DFT results

[DFT (r2SCAN)] CrZn₃N₄ (Pmn2₁): net magnetization = 0.00 μ_B/atom
[r2SCAN+rVV10] CdCu₂GeTe₂S₂ (C2): net magnetization = 0.00 μ_B/atom
[r2SCAN+rVV10] NbRbTeO₆ (P4̄m2): net magnetization = 0.00 μ_B/atom
[r2SCAN+U] Mg₆Bi₂O₉ (P1̄): net magnetization = 0.00 μ_B/atom
[r2SCAN+rVV10] Sc₃AsS₃ (I4₁32): net magnetization = 0.00 μ_B/atom
[DFT (r2SCAN)] PdRuV₂ (P4/nmm): net magnetization = 0.00 μ_B/atom
[DFT (r2SCAN)] AlGaIn₂As₄ (I4̄): net magnetization = 0.00 μ_B/atom
[DFT (r2SCAN)] B6O3N4 (P31m): net magnetization = 0.00 μ_B/atom
[r2SCAN+rVV10] AlBiS₃ (C2/m): net magnetization = 0.00 μ_B/atom
[HSEsol] spinel Co₂ZnS₄: net magnetization = 0.00 μ_B/atom
[DFT (r2SCAN)] ordered Sn₀.₁₂₅Ge₀.₈₇₅ (P6₃mc): net magnetization = 0.00 μ_B/atom
[DFT (r2SCAN)] ReW₃Si₈ (Cmmm): net magnetization = 0.00 μ_B/atom
[DFT (r2SCAN)] Tl3InZr2O10 (Pmc21): net magnetization = 0.00 μ_B/atom
[DFT (r2SCAN)] Sc₁₀K₃S₁₅ (C2/m): net magnetization = 0.00 μ_B/atom
[DFT (r2SCAN)] La6Zn2O6Te2Se3 (I-4m2): net magnetization = 0.00 μ_B/atom
[DFT (r2SCAN)] Ga₂Ir₅Ti (I4/mmm): net magnetization = 0.00 μ_B/atom
[r2SCAN+rVV10] TlAsO2 (P21/c): net magnetization = 0.00 μ_B/atom
[DFT (r2SCAN)] ZnGa2GeAs4 (I-42m): net magnetization = 0.00 μ_B/atom
[DFT (r2SCAN)] KMoO3 (Cmcm): net magnetization = 0.00 μ_B/atom
[DFT (r2SCAN)] Ta48ReSi15 (P1): net magnetization = 0.00 μ_B/atom
[DFT (r2SCAN)] Pt₂Ni₄W₃ (P2₁/m): net magnetization = 0.00 μ_B/atom
[DFT (r2SCAN)] PtMg₃ (P6₃/mmc): net magnetization = 0.00 μ_B/atom
[DFT-PBEsol] AlScBeO₄ (Pnma): net magnetization = 0.00 μ_B/atom
[hybrid DFT (HSE06)] TiNi₆O₈ (Cmcm): net magnetization = 0.00 μ_B/atom
[DFT (r2SCAN)] Al₃NiSi₂O₁₀ (P1̄): net magnetization = 0.00 μ_B/atom
[HSEsol] Ca7Zn16GeSb16 (C2/m): net magnetization = 0.00 μ_B/atom
[hybrid DFT (HSE06)] TaI₃Br (C2/m): net magnetization = 0.00 μ_B/atom
[DFT (r2SCAN)] Bi₅AgLa₆ (C2/m): net magnetization = 0.00 μ_B/atom
[DFT (r2SCAN)] Ti₂MnN₃ (P3̄m1): net magnetization = 0.00 μ_B/atom
[DFT (r2SCAN)] Ta₂Ti₄Ge₃C₄ (P6̄m2): net magnetization = 0.00 μ_B/atom
[r2SCAN+rVV10] ThY₂KSb₂Te₂ (P6₃/mmc): net magnetization = 0.00 μ_B/atom
[DFT (r2SCAN)] AlMnW₈ (Cmmm): net magnetization = 0.00 μ_B/atom